DFT results

Within HSE06, a silicon vacancy (V_Si) in the vicinity of the Si(001)-Si4O5N2 interface (5.1 Å into the Si from interface 1, at a site bonded to 4 Si) (remark: one site in one model) is found to have a total spin moment in charge state 0 of 0.00 μ_B and a smallest Si-Si interatomic distance across the vacant site (charge state 0) of 2.61 Å.
Within HSE06, a silicon vacancy close to the interface between a SiO2 overlayer and 4H-SiC(11-20) (6.8 Å into the 4H-SiC from interface 1, at a site bonded to 4 C) (remark: one site in one model) is found to have a total spin moment in charge state -3 of 1 μ_B, a smallest C-C interatomic distance across the vacant site (charge state -3) of 3.30 Å and a max. Hirshfeld spin per atom (C, q = -3) of 0.56 μ_B.
an As dangling bond (backed by one Al, one Ga and one In) with added Br near the interface of Al2O3 on As-terminated In0.5Ga0.5As(001) (0.8 Å into the In0.5Ga0.5As from interface 2, the lower As-terminated (001) face of In0.5Ga0.5As against Al2O3) was studied in HSE06 (remark: one site in one model; the passivant also bonds to other atoms), where its total spin moment in charge state 0 equals 0.00 μ_B, its shortest bond length of the Br atom, to As, charge state 0 equals 2.432 Å and its IAO charge of the Br atom, charge state 0 equals -0.04 e.
interstitial O near the interface of Hf0.5Zr0.5O2/SiO2 on Si(001) (1.9 Å into the amorphous Hf0.5Zr0.5O2 from interface 2, the first interface of SiO2 with Hf0.5Zr0.5O2, bonded to 2 Hf + 1 O at charge 0, bonded to 2 Hf + 1 Zr at charge -2) was studied in HSE06 (remark: one site in one model), where its total spin moment in charge state -2 equals 0.00 μ_B, its shortest bond length of the O atom, to Hf, charge state -2 equals 2.052 Å and its IAO charge of the O atom, charge state -2 equals -0.80 e.
Within HSE06+D3(BJ), an O vacancy near the interface of amorphous SiO2 on monolayer MoS2 (5.1 Å into the amorphous SiO2 from interface 1, at a site bonded to 2 Si) (remark: one site in one model) is found to have a total spin moment in charge state 0 of 0.00 μ_B and a smallest Si-Si interatomic distance across the vacant site (charge state 0) of 2.33 Å.
Within HSE06, a silicon vacancy (V_Si) in the vicinity of the Si(001)-HfO2 interface (1.6 Å into the Si from interface 2, the lower (001) face of Si against HfO2, at a site bonded to 4 Si) (remark: one site in one model) is found to have a total spin moment in charge state 0 of 0.00 μ_B and a smallest Si-Si interatomic distance across the vacant site (charge state 0) of 3.08 Å.
interstitial O near the interface of HfO2/SiO2 on Si(110) (7.1 Å into the Si from interface 1, the upper (110) face of Si against SiO2, bonded to 2 Si at charge 0) was studied in HSE06 (remark: one site in one model), where its total spin moment in charge state 0 equals 0.00 μ_B, its shortest bond length of the O atom, to Si, charge state 0 equals 1.622 Å and its IAO charge of the O atom, charge state 0 equals -0.92 e.
Ga-vacancy defect near the interface of a pseudomorphically strained Al0.25Ga0.75N epilayer on GaN(0001) (1.6 Å into the Al0.25Ga0.75N from interface 1, the Ga face, (0001), of GaN against Al0.25Ga0.75N, at a site bonded to 4 N) was studied in HSE06 (remark: one site in one model), where its total spin moment in charge state -1 equals 2 μ_B, its smallest N-N interatomic distance across the vacant site (charge state -1) equals 3.48 Å and its max. Hirshfeld spin per atom (N, q = -1) equals 0.74 μ_B.
Within HSE06, substitutional Zn at the B site with an adjacent H adatom in a freestanding h-BN monolayer (remark: such sites, shapes and spins missed their lab check) is found to have a μ_spin, net, at charge +1 of 1 μ_B, a dNN(Zn–N), q = +1 of 1.85 Å, an atomic charge of Zn by Bader partitioning, total charge +1 of 1.20 e, a dNN(H–N), q = +1 of 1.01 Å, an atomic charge of H by Bader partitioning, total charge +1 of 0.41 e and a μ_spin, net, at charge 0 of 0.0 μ_B.
Within HSE06, interstitial H in the near-interface region of a pseudomorphic Al0.25Ga0.75As/GaAs(001) heterostructure (5.7 Å into the GaAs from interface 1, bonded to 1 As + 1 Ga at charge +1, bonded to 1 Ga at charge -1) (remark: one site in one model; its depth differs with its charge) is found to have a total spin moment in charge state -1 of 0.00 μ_B, a shortest bond length of the H atom, to Ga, charge state -1 of 1.668 Å and an IAO charge of the H atom, charge state -1 of -0.19 e.
Within HSE06, Ga_Si near the a-SiO2/a-InGaZnO4 interface (1.0 Å into the amorphous SiO2 from interface 2, at a site bonded to 4 O) (remark: one site in one model) is found to have a total spin moment in charge state -1 of 0.00 μ_B, a shortest bond length of the Ga atom, to O, charge state -1 of 1.814 Å and an IAO charge of the Ga atom, charge state -1 of 1.19 e.
Within HSE06, N vacancy close to the GaN(1-100)/Si3N4 interface (2.5 Å into the amorphous Si3N4 from interface 2, at a site bonded to 3 Si) (remark: one site in one model) is found to have a total spin moment in charge state 0 of 1 μ_B, a smallest Si-Si interatomic distance across the vacant site (charge state 0) of 2.37 Å and a max. Hirshfeld spin per atom (Si, q = 0) of 0.34 μ_B.
Al vacancy close to the Al0.25Ga0.75N(0001)/Al2O3 interface (0.8 Å into the Al0.25Ga0.75N from interface 1, the Ga face, (0001), of Al0.25Ga0.75N against Al2O3, at a site bonded to 3 N + 1 O) was studied in HSE06 (remark: one site in one model; the defect moves or rebonds away from this site), where its total spin moment in charge state +4 equals 1 μ_B, its smallest N-N interatomic distance across the vacant site (charge state +4) equals 1.09 Å and its max. Hirshfeld spin per atom (N, q = +4) equals 0.73 μ_B.
interstitial N near the interface of amorphous Al2O3 on amorphous InGaZnO4 (1.1 Å into the amorphous InGaZnO4 from interface 1, bonded to 1 Ga + 2 O at charge +3, bonded to 1 Al + 1 Ga + 1 O + 1 Zn at charge -1) was studied in HSE06 (remark: one site in one model), where its total spin moment in charge state +3 equals 0.00 μ_B, its shortest bond length of the N atom, to O, charge state +3 equals 1.198 Å and its IAO charge of the N atom, charge state +3 equals 0.39 e.
a silicon vacancy (V_Si) in the vicinity of the Si(001)-Si2N2O interface (9.0 Å into the Si from interface 2, at a site bonded to 4 Si) was studied in HSE06 (remark: one site in one model; the defect moves or rebonds away from this site), where its total spin moment in charge state -1 equals 1 μ_B, its smallest Si-Si interatomic distance across the vacant site (charge state -1) equals 2.41 Å and its max. Hirshfeld spin per atom (Si, q = -1) equals 0.47 μ_B.
Within HSE06, a C dangling bond (backed by three C) with added H near the interface of SiO2 on diamond(111) (0.9 Å into the diamond from interface 2) (remark: one site in one model) is found to have a total spin moment in charge state 0 of 0.00 μ_B.
H-decorated N_Si near the (001) Si–Si3N4 interface (4.3 Å into the Si from interface 1) was studied in HSE06 (remark: one site in one model), where its total spin moment in charge state +2 equals 0.00 μ_B.
Within HSE06, O-vacancy defect near the interface of an amorphous La2O3 film on amorphous HfO2 (1.5 Å into the amorphous La2O3 from interface 2, at a site bonded to 1 Hf + 2 La) (remark: one site in one model) is found to have a total spin moment in charge state 0 of 0.00 μ_B and a d_min(Hf-La) across the vacancy, q = 0 of 3.76 Å.
a Ga vacancy near the interface of a SiO2 layer on a GaN(1-100) substrate (0.6 Å into the GaN from interface 2, at a site bonded to 3 N + 1 O) was studied in HSE06 (remark: one site in one model; the carrier is trapped on other atoms nearby), where its total spin moment in charge state +1 equals 0.00 μ_B and its smallest N-N interatomic distance across the vacant site (charge state +1) equals 1.09 Å.
Within HSE06, H_i near the HfO2/GaAs(001) interface with Ga termination (0.1 Å into the amorphous HfO2 from interface 2, the lower cation-terminated (001) face of GaAs against HfO2, bonded to 1 O at charge +1, bonded to 1 Ga + 1 Hf at charge -1) (remark: one site in one model) is found to have a total spin moment in charge state -1 of 0.00 μ_B, a shortest bond length of the H atom, to Ga, charge state -1 of 1.618 Å and an IAO charge of the H atom, charge state -1 of -0.17 e.
Within HSE06, Al_Si near the SiO2/Al0.25Ga0.75N heterointerface on the polar faces (1.3 Å into the amorphous SiO2 from interface 2, the N face, (000-1), of Al0.25Ga0.75N against SiO2, at a site bonded to 1 N + 3 O) (remark: one site in one model) is found to have a total spin moment in charge state 0 of 1 μ_B, a shortest bond length of the Al atom, to O, charge state 0 of 1.777 Å, an IAO charge of the Al atom, charge state 0 of 1.31 e and a max. Hirshfeld spin per atom (O, q = 0) of 0.79 μ_B.
Sn on Ga's site with added H near the interface of amorphous HfO2 on amorphous InGa3Zn2O8 (1.2 Å into the amorphous InGa3Zn2O8 from interface 1) was studied in HSE06 (remark: one site in one model), where its total spin moment in charge state +1 equals 1 μ_B and its max. Hirshfeld spin per atom (Sn, q = +1) equals 0.39 μ_B.
Within r2SCAN, an extra Co atom in silicon-rich hydrogenated amorphous silicon nitride (SiN:H) with 13% H (charge +1, mean over cells) (remark: the glass is a bond-switching model) is found to have a net spin moment at the start of migration of 1 μ_B, a shortest interatomic distance to Co in the initial state of migration of 1.67 Å and a network deformation energy of the glass in the initial configuration of the diffusion hop of 1.84 eV.
an O vacancy with 2 N in place of 2 O beside it near the interface of amorphous Al2O3 on β-Ga2O3(-201) (1.1 Å into the β-Ga2O3 from interface 1) was studied in HSE06 (remark: one site in one model), where its total spin moment in charge state -1 equals 1 μ_B and its max. Hirshfeld spin per atom (N, q = -1) equals 0.65 μ_B.